DFT results

harmonic transition-state theory on RPBE//rev-vdW-DF2 gives *RhCl(PF3)2 → *Rh(PF3)2 + *Cl over Rh(111) (remark: it probably has a faster way to split) a base-10 logarithm of the forward reaction rate constant in s⁻¹ at 200 °C of 13.0, a base-10 logarithm of the forward reaction rate constant in s⁻¹ at 300 °C of 13.1, a base-10 logarithm of the forward reaction rate constant in s⁻¹ at 400 °C of 13.1, a log10(k_rev/s⁻¹) at 300 °C, per site at unit coverages of 10.4 and a base-10 logarithm of the reactive sticking coefficient at 300 °C of 0.0.
harmonic transition-state theory on rev-vdW-DF2 gives COH* dissociation into OH* and C* on the Si-terminated NiSi2(111) surface (remark: this method missed its lab check on barriers) a base-10 logarithm of the forward reaction rate constant in s⁻¹ at 200 °C of 6.4, a base-10 logarithm of the forward reaction rate constant in s⁻¹ at 300 °C of 7.5, a base-10 logarithm of the forward reaction rate constant in s⁻¹ at 400 °C of 8.4 and a log10(k_rev/s⁻¹) at 300 °C, per site at unit coverages of -0.6.
harmonic transition-state theory on r2SCAN+rVV10//rev-vdW-DF2 predicts that MoCl4(a) → MoCl3(a) + Cl(a) on the Mo(110) surface with a preadsorbed chlorine density of 5.3 atoms/nm² (1.12 nm² surface supercell) (remark: the same calculation in rev-vdW-DF2 missed its lab check on clean surfaces' barriers; the layer rearranges into a higher form than its reference, and a lower one may exist; it may split as it lands; may be too fast, as any rise to the separated fragments isn't counted; further bonds break past the saddle) has a base-10 logarithm of the forward reaction rate constant in s⁻¹ at 200 °C of 3.5, a base-10 logarithm of the forward reaction rate constant in s⁻¹ at 300 °C of 5.2 and a base-10 logarithm of the forward reaction rate constant in s⁻¹ at 400 °C of 6.3.
harmonic transition-state theory on rev-vdW-DF2 predicts that *CHCOH → *CCOH + *H over Ru(0001) (remark: this method missed its lab check on barriers) has a base-10 logarithm of the forward reaction rate constant in s⁻¹ at 200 °C of 6.5, a base-10 logarithm of the forward reaction rate constant in s⁻¹ at 300 °C of 7.7, a base-10 logarithm of the forward reaction rate constant in s⁻¹ at 400 °C of 8.5, a log10(k_rev/s⁻¹) at 300 °C, per site at unit coverages of 7.0 and a base-10 logarithm of the reactive sticking coefficient at 300 °C of 0.0.
harmonic transition-state theory on r2SCAN+rVV10//rev-vdW-DF2 gives splitting of chemisorbed or physisorbed CHCHCHCH into CHCHCH* + CH* on aluminum-terminated θ-CuAl2(001) (remark: the same calculation in rev-vdW-DF2 missed its lab check on barriers) a base-10 logarithm of the forward reaction rate constant in s⁻¹ at 200 °C of 3.8, a base-10 logarithm of the forward reaction rate constant in s⁻¹ at 300 °C of 5.4, a base-10 logarithm of the forward reaction rate constant in s⁻¹ at 400 °C of 6.6 and a log10(k_rev/s⁻¹) at 300 °C, per site at unit coverages of -1.4.
harmonic transition-state theory on RPBE//rev-vdW-DF2 gives the reaction NO* → N* + O* on Mo/Si-terminated tetragonal MoSi2(110) a base-10 logarithm of the forward reaction rate constant in s⁻¹ at 200 °C of 12.8, a base-10 logarithm of the forward reaction rate constant in s⁻¹ at 300 °C of 12.8, a base-10 logarithm of the forward reaction rate constant in s⁻¹ at 400 °C of 12.9 and a log10(k_rev/s⁻¹) at 300 °C, per site at unit coverages of -9.3.
harmonic transition-state theory on RPBE//rev-vdW-DF2 gives the reaction of Ti(CH3)2* with H* to form Ti(CH3)* and CH4* on Si-terminated C49-TiSi2(021) (cell with a < c < b) (remark: a bond is so stretched that an adsorbate may be little more than its pieces; the barrier may be far too high, as the path may not begin at the reactant's lowest pose; the path may not begin at the reactant's pose) a log₁₀(k_1/s⁻¹), forward step, per site with θ = 1 for each adsorbed reactant, T = 200 °C of 2.5, a log₁₀(k_1/s⁻¹), forward step, per site with θ = 1 for each adsorbed reactant, T = 300 °C of 4.5 and a log₁₀(k_1/s⁻¹), forward step, per site with θ = 1 for each adsorbed reactant, T = 400 °C of 5.9.
harmonic transition-state theory on rev-vdW-DF2 gives the dissociation of adsorbed Al(CH3)3Cl into adsorbed Al(CH3)3 and Cl on the Al/Ni-terminated NiAl(110) surface (remark: this method missed its lab check on barriers; only an estimate, as no saddle converged) a base-10 logarithm of the forward reaction rate constant in s⁻¹ at 200 °C of 11.5, a base-10 logarithm of the forward reaction rate constant in s⁻¹ at 300 °C of 11.9, a base-10 logarithm of the forward reaction rate constant in s⁻¹ at 400 °C of 12.3 and a log10(k_rev/s⁻¹) at 300 °C, per site at unit coverages of 9.9.
harmonic transition-state theory on r2SCAN+rVV10//rev-vdW-DF2 gives *CH3CH2CH2CH → *CH3CH2CH2C + *H over Ir(111) (remark: the same calculation in rev-vdW-DF2 missed its lab check on barriers; the saddle is mainly another motion than the bond's breaking) a base-10 logarithm of the forward reaction rate constant in s⁻¹ at 200 °C of 11.1, a base-10 logarithm of the forward reaction rate constant in s⁻¹ at 300 °C of 11.3, a base-10 logarithm of the forward reaction rate constant in s⁻¹ at 400 °C of 11.5 and a log10(k_rev/s⁻¹) at 300 °C, per site at unit coverages of 2.1.
harmonic transition-state theory on rev-vdW-DF2 gives the reaction SiF2N(CH3)2* → N(CH3)2* + SiF2* on Ni/Si-terminated NiSi(111) (remark: this method missed its lab check on barriers) a base-10 logarithm of the forward reaction rate constant in s⁻¹ at 200 °C of 4.6, a base-10 logarithm of the forward reaction rate constant in s⁻¹ at 300 °C of 6.1, a base-10 logarithm of the forward reaction rate constant in s⁻¹ at 400 °C of 7.2 and a log10(k_rev/s⁻¹) at 300 °C, per site at unit coverages of 6.1.
harmonic transition-state theory on rev-vdW-DF2 predicts that the reaction 2 NH2* → NH3* + NH* on Hf/N-terminated HfN(100) (remark: this method missed its lab check on barriers; the program warned about an electronic state) has a log₁₀(k_1/s⁻¹), forward step, per site with θ = 1 for each adsorbed reactant, T = 200 °C of 3.5, a log₁₀(k_1/s⁻¹), forward step, per site with θ = 1 for each adsorbed reactant, T = 300 °C of 5.6 and a log₁₀(k_1/s⁻¹), forward step, per site with θ = 1 for each adsorbed reactant, T = 400 °C of 7.1.
harmonic transition-state theory on r2SCAN+rVV10//rev-vdW-DF2 gives the reaction NH3* + I* → NH2* + HI* on Ni-terminated δ-Ni2Si(100) (axes b < a < c) (remark: the same calculation in rev-vdW-DF2 missed its lab check on barriers) a log₁₀(k_1/s⁻¹), forward step, per site with θ = 1 for each adsorbed reactant, T = 200 °C of -8.0, a log₁₀(k_1/s⁻¹), forward step, per site with θ = 1 for each adsorbed reactant, T = 300 °C of -4.5, a log₁₀(k_1/s⁻¹), forward step, per site with θ = 1 for each adsorbed reactant, T = 400 °C of -2.0 and a log10(k_rev/s⁻¹) at 300 °C, per site at unit coverages of 9.7.
harmonic transition-state theory on optB88-vdW//rev-vdW-DF2 gives the reaction AlHI2* → AlHI* + I* on Al/Rh-terminated RhAl(110) (remark: the same calculation in rev-vdW-DF2 missed its lab check on barriers; a bond is so stretched that an adsorbate may be little more than its pieces) a base-10 logarithm of the forward reaction rate constant in s⁻¹ at 200 °C of 11.4, a base-10 logarithm of the forward reaction rate constant in s⁻¹ at 300 °C of 11.5, a base-10 logarithm of the forward reaction rate constant in s⁻¹ at 400 °C of 11.6 and a log10(k_rev/s⁻¹) at 300 °C, per site at unit coverages of 7.8.
harmonic transition-state theory on optB88-vdW//rev-vdW-DF2 gives the reaction SiH3SiH2SiH2* → SiH3SiH2* + SiH2* on Si-terminated ZrSi2(021) (axes c < a < b) (remark: the same calculation in rev-vdW-DF2 missed its lab check on barriers) a base-10 logarithm of the forward reaction rate constant in s⁻¹ at 200 °C of 5.6, a base-10 logarithm of the forward reaction rate constant in s⁻¹ at 300 °C of 6.9, a base-10 logarithm of the forward reaction rate constant in s⁻¹ at 400 °C of 7.8 and a log10(k_rev/s⁻¹) at 300 °C, per site at unit coverages of 3.4.
harmonic transition-state theory on rev-vdW-DF2 predicts that the dissociation of adsorbed SiH2Cl2 into adsorbed SiHCl2 and H on the Si/Ti-terminated Ti5Si3(0001) surface (remark: this method missed its lab check on barriers; the program warned about an electronic state; the saddle has no imaginary mode on a rigid slab; it probably has a faster way to split) has a base-10 logarithm of the forward reaction rate constant in s⁻¹ at 200 °C of 9.0, a base-10 logarithm of the forward reaction rate constant in s⁻¹ at 300 °C of 9.7, a base-10 logarithm of the forward reaction rate constant in s⁻¹ at 400 °C of 10.2 and a log10(k_rev/s⁻¹) at 300 °C, per site at unit coverages of -1.1.
harmonic transition-state theory on RPBE//rev-vdW-DF2 predicts that CH3Cl(ads) → CH3(ads) + Cl(ads) on Si-terminated tetragonal WSi2(112) has a base-10 logarithm of the forward reaction rate constant in s⁻¹ at 200 °C of 4.7, a base-10 logarithm of the forward reaction rate constant in s⁻¹ at 300 °C of 6.0, a base-10 logarithm of the forward reaction rate constant in s⁻¹ at 400 °C of 6.8, a log10(k_rev/s⁻¹) at 300 °C, per site at unit coverages of -14.7 and a base-10 logarithm of the reactive sticking coefficient at 300 °C of -9.4.